Computed values

Formula; Space group; System; Method; Remark; Result
tetragonal SnAg2MgSe4; #121; -; DD-RSH-CAM; -; "theoretical widest band gap in the vicinity of the Fermi level 1.312 eV; theoretical energy gap between occupied and unoccupied states 1.312 eV"
Ba2RuAlO6; Fm-3m; -; r2SCAN+D3(BJ); not the ground state; theoretical VBM–CBM gap 0.61 eV
(010)-oriented orthorhombic Cr5V surface; #65; 12.0 Å slab; PBEsol; -; work function 4.89 eV
rhombohedral Rh3IrCa2; #166; Pt replacing Ir (Pt(Ir)), 1 of 4 replaced; PET-OMat-S (machine-learned potential); -; substitution energy -0.97 eV
(110)-oriented cubic TlHg surface; #221; 10.6 Å slab; r2SCAN+SOC; -; work function 3.88 eV
(110)-oriented defect wurtzite HC2N3 surface; -; 7.7 Å slab; PBEsol; -; conduction band minimum below the vacuum level 3.59 eV
(100)-oriented monoclinic K2HOCl surface; #11; 12.1 Å slab; r²SCAN; -; γ_surf 0.23 J m-2
Ag2CuSnSe4; I-4; (100) surface, 14.7 Å film; GAM; -; work function 4.99 eV